Computed values

1. AlH$_2$(acetylacetonato) adsorbate on Al/Ni-terminated NiAl(110), acac: acetylacetonate: rev-vdW-DF2 shortest bond from adsorbate Al to surface Ni 2.36 Å, shortest bond from adsorbate Al to surface Al 2.90 Å, shortest bond from adsorbate H to surface Ni 1.53 Å, longest C-C bond length within the adsorbate 1.49 Å, Al-O bond length within the adsorbate 1.83 Å, C-O bond length within the adsorbate 1.30 Å